| Formula | Symmetry | System | Theory | Result |
|---|---|---|---|---|
| Ti4VGe3 | I4/mcm | -2.4% uniaxial strain along [110] | PET-OMAD-S (machine-learned potential) | ΔE vs. the undeformed cell 7.071 meV per atom; uniaxial stress (+ tensile, − compressive) -6.346 GPa |
| KNaTa2O6 | Amm2 | -1.5% biaxial strain in the (100) plane | DFT-PBEsol | ΔE vs. the undeformed cell 9.950 meV per atom; mean in-plane stress σ_∥ (positive = tensile) -8.462 GPa |
| BaCoSn3 | I4mm | [110], [001] shear strain component = +3.6% | SevenNet-l3i5 (machine-learned potential) | ΔE vs. the undeformed cell 1.429 meV per atom; shear stress τ 0.486 GPa |
| open-framework Si (Si24) | - | [010], [100] shear strain component = +1.12% | DFT-PBEsol | ΔE vs. the undeformed cell 0.393 meV per atom; shear stress τ 0.522 GPa |